transition-state theory on r2SCAN+rVV10 run on bare Ru(0001), reaction [C4H10O3P]H* + Hf(NEtMe)4 → [C4H10O3P]Hf(NEtMe)3* + HNEtMe (Hf(NEtMe)4 = tetrakis(ethylmethylamido)hafnium) at a full inhibitor layer of butylphosphonic acid (bound by BuPO3H2 → PC4H10O3* + ½ H2; 5.7 per nm²), 1.57 nm² cell, gas at 10 Pa (remark: not checked against measurements; a lower path may exist; from a constrained structure, not a true saddle; the final products' energy is unknown; the reference layer relaxed to a lower form; with estimated vibrations) finished: log10 of the site-normalised net rate (s⁻¹) at 150 °C, parallel reactions not considered = -79.2, log10 of the site-normalised net rate (s⁻¹) at 250 °C, parallel reactions not considered = -65.4, log10 of the site-normalised net rate (s⁻¹) at 350 °C, parallel reactions not considered = -56.0
transition-state theory on HSE06-D3(BJ)//r2SCAN+rVV10 run on OH-terminated amorphous SiO2 (4.1 OH nm⁻²), reaction C2H5O* + H2O → EtOH + OH* at a full inhibitor layer of ethanol (bound by EtOH + OH* → C2H5O* + H2O; 3.4 per nm²), 1.45 nm² surface unit cell, gas-phase pressure of 10 Pa (remark: r2SCAN+rVV10 missed its lab check on layers' densities and losses; a lower path may exist; one patch of a glass that a learned potential made; the slab has a lower form) finished: log10 of the site-normalised net rate (s⁻¹) at 150 °C, parallel reactions not considered = -12.0, log10 of the site-normalised net rate (s⁻¹) at 250 °C, parallel reactions not considered = -9.6, log10 of the site-normalised net rate (s⁻¹) at 350 °C, parallel reactions not considered = -7.9, log10 of the site-normalised net rate (s⁻¹) at 450 °C, parallel reactions not considered = -6.6
transition-state theory on optB88-vdW//r2SCAN+rVV10 run on bare W(110), reaction SiH3(NSi2H6) → SiH2(NSi2H6)* + H* at a full inhibitor layer of (dimethylamino)trimethylsilane (bound by SiMe3(NMe2) → SiC5H14N* + ½ H2; 2.0 per nm²), less one molecule per cell,, 1.48 nm² cell, gas at 10 Pa (remark: not checked against measurements; assumes that the H is carried off; with estimated vibrations) finished: log10 of the site-normalised net rate (s⁻¹) at 150 °C, parallel reactions not considered = 4.4, log10 of the site-normalised net rate (s⁻¹) at 250 °C, parallel reactions not considered = 4.3, log10 of the site-normalised net rate (s⁻¹) at 350 °C, parallel reactions not considered = 4.3
transition-state theory on ωB97M-V//r2SCAN+rVV10 run on OH-terminated amorphous HfO2 (6.7 OH nm⁻²), reaction O-H* + HfCp2Cl2 → O-Hf(C5H5)Cl2* + CpH (HfCp2Cl2 = dichlorobis(cyclopentadienyl)hafnium) at a full inhibitor layer of aniline (bound by aniline + OH* → C6H6N* + H2O; 4.2 per nm²), less one molecule per cell,, 1.19 nm² surface unit cell, gas-phase pressure of 10 Pa (remark: not checked against measurements; from a constrained structure, not a true saddle; one patch of a glass that a learned potential made; other bonds change too; with estimated vibrations) finished: log10 of the site-normalised net rate (s⁻¹) at 150 °C, parallel reactions not considered = -19.0, log10 of the site-normalised net rate (s⁻¹) at 250 °C, parallel reactions not considered = -15.8, log10 of the site-normalised net rate (s⁻¹) at 350 °C, parallel reactions not considered = -13.6
transition-state theory on optB88-vdW//r2SCAN+rVV10 run on Cu2O(100) with 5.6 bridging OH per nm² (a model of copper's native oxide), reaction O-H* + Hf(NMe2)4 → O-Hf(NMe2)3* + HNMe2 (Hf(NMe2)4 = tetrakis(dimethylamido)hafnium) at a full inhibitor layer of butylphosphonic acid (bound by BuPO3H2 + OH* → PC4H10O3* + H2O; 5.6 per nm²), less one molecule per cell,, 1.43 nm² cell, gas at 10 Pa (remark: not checked against measurements; a surface atom is drawn up, over an unknown barrier; from a constrained structure, not a true saddle; the final products' energy is unknown; the reference layer relaxed to a lower form; with estimated vibrations) finished: log10 of the site-normalised net rate (s⁻¹) at 150 °C, parallel reactions not considered = -83.3, log10 of the site-normalised net rate (s⁻¹) at 250 °C, parallel reactions not considered = -68.4, log10 of the site-normalised net rate (s⁻¹) at 350 °C, parallel reactions not considered = -58.3
transition-state theory on rev-vdW-DF2//r2SCAN+rVV10 run on clean molybdenum (110) surface, reaction MoO2Cl2 → MoO2Cl* + Cl* at a full inhibitor layer of benzotriazole (bound by benzotriazole → C6H5N3*; 2.0 per nm²), less one molecule per cell,, 1.54 nm² surface unit cell, gas-phase pressure of 10 Pa (remark: not checked against measurements; an upper limit; with estimated vibrations) finished: log10 of the site-normalised net rate (s⁻¹) at 250 °C, parallel reactions not considered = 4.2, log10 of the site-normalised net rate (s⁻¹) at 400 °C, parallel reactions not considered = 4.2, log10 of the site-normalised net rate (s⁻¹) at 550 °C, parallel reactions not considered = 4.1
transition-state theory on rev-vdW-DF2//r2SCAN+rVV10 run on OH-terminated amorphous Al2O3 (7.2 OH nm⁻²), reaction SiHCl3 → SiHCl2* + Cl*, 1.11 nm² surface unit cell, gas-phase pressure of 10 Pa (remark: this method missed its lab check on sticking probabilities; a product has no bond to the surface, and might desorb; includes a surface proton's move; one patch of a glass that a learned potential made; other bonds change too; the product can fall back, so it assumes a further step that takes 1 s; the slab has a lower form; with estimated vibrations) finished: log10 of the site-normalised net rate (s⁻¹) at 150 °C, parallel reactions not considered = -4.1, log10 of the site-normalised net rate (s⁻¹) at 250 °C, parallel reactions not considered = -5.9, log10 of the site-normalised net rate (s⁻¹) at 350 °C, parallel reactions not considered = -7.2, log10 of the site-normalised net rate (s⁻¹) at 450 °C, parallel reactions not considered = -8.1
transition-state theory on rev-vdW-DF2//r2SCAN+rVV10 run on amorphous Si3N4 with 4.3 NH2 and 4.3 NH per nm², reaction [C6H4N3]* + Hf(NMe2)4 → NMe2* + [C6H4N3]Hf(NMe2)3 (Hf(NMe2)4 = tetrakis(dimethylamido)hafnium) at a full inhibitor layer of benzotriazole (bound by benzotriazole + NH2* → C6H4N3* + NH3; 3.4 per nm²), 1.16 nm² cell, gas at 10 Pa (remark: not checked against measurements; from a constrained structure, not a true saddle; its edge-sharing tetrahedra may be unusually reactive; one patch of a glass that a learned potential made; the final products' energy is unknown; the slab has a lower form; with estimated vibrations) finished: log10 of the site-normalised net rate (s⁻¹) at 150 °C, parallel reactions not considered = -40.1, log10 of the site-normalised net rate (s⁻¹) at 250 °C, parallel reactions not considered = -33.7, log10 of the site-normalised net rate (s⁻¹) at 350 °C, parallel reactions not considered = -29.4
transition-state theory on optB88-vdW//r2SCAN+rVV10 run on bare TiN(100) slab, reaction Ru(EtCp)(dmpd) → Ru(EtCp)* + dmpd* (Ru(EtCp)(dmpd) = (2,4-dimethylpentadienyl)(ethylcyclopentadienyl)ruthenium) at a full inhibitor layer of ethanol (bound by EtOH → C2H5O* + ½ H2; 6.7 per nm²), 1.78 nm² surface unit cell, gas-phase pressure of 10 Pa (remark: not checked against measurements; a surface atom is drawn up, over an unknown barrier; from a constrained structure, not a true saddle; the final products' energy is unknown; with estimated vibrations) finished: log10 of the site-normalised net rate (s⁻¹) at 150 °C, parallel reactions not considered = -80.0, log10 of the site-normalised net rate (s⁻¹) at 250 °C, parallel reactions not considered = -65.0, log10 of the site-normalised net rate (s⁻¹) at 350 °C, parallel reactions not considered = -54.8
transition-state theory on optB88-vdW//r2SCAN+rVV10 run on OH-terminated amorphous TiO2 (4.1 OH nm⁻²), reaction [C4H9S]* + TiCl4 → Cl* + [C4H9S]TiCl3 at a full inhibitor layer of butanethiol (bound by BuSH + OH* → C4H9S* + H2O; 2.7 per nm²), less one molecule per cell,, 1.46 nm² surface unit cell, gas-phase pressure of 10 Pa (remark: not checked against measurements; in the adsorbed product the ligand only bridges to the surface; no saddle was found; one patch of a glass that a learned potential made; the products lie above the transition state; with estimated vibrations) finished: log10 of the site-normalised net rate (s⁻¹) at 150 °C, parallel reactions not considered = -2.4, log10 of the site-normalised net rate (s⁻¹) at 250 °C, parallel reactions not considered = 1.7, log10 of the site-normalised net rate (s⁻¹) at 350 °C, parallel reactions not considered = 3.3
transition-state theory on rev-vdW-DF2//r2SCAN+rVV10 run on clean cobalt (0001) surface, reaction CoCp2 → C10H9Co* + H* (by C-H scission; CoCp2 = bis(cyclopentadienyl)cobalt) at a full inhibitor layer of acetylacetone (enol) (bound by Hacac → C5H7O2* + ½ H2; 2.7 per nm²), less one molecule per cell,, 1.47 nm² surface unit cell, gas-phase pressure of 10 Pa (remark: not checked against measurements; assumes that the H is carried off; its electronic state is in doubt; with estimated vibrations) finished: log10 of the site-normalised net rate (s⁻¹) at 150 °C, parallel reactions not considered = 4.3, log10 of the site-normalised net rate (s⁻¹) at 250 °C, parallel reactions not considered = 4.2, log10 of the site-normalised net rate (s⁻¹) at 350 °C, parallel reactions not considered = 4.0
transition-state theory on r2SCAN+rVV10 run on amorphous Ta2O5 with 4.7 OH per nm², reaction O-H* + MoCl5 → O-MoCl4* + HCl at a full inhibitor layer of acetylacetone (enol) (bound by Hacac + OH* → C5H7O2* + H2O; 3.1 per nm²), 1.27 nm² cell, gas at 10 Pa (remark: not checked against measurements; one patch of a glass that a learned potential made; the slab has a lower form; with estimated vibrations) finished: log10 of the site-normalised net rate (s⁻¹) at 250 °C, parallel reactions not considered = -2.8, log10 of the site-normalised net rate (s⁻¹) at 400 °C, parallel reactions not considered = -2.3, log10 of the site-normalised net rate (s⁻¹) at 550 °C, parallel reactions not considered = -1.9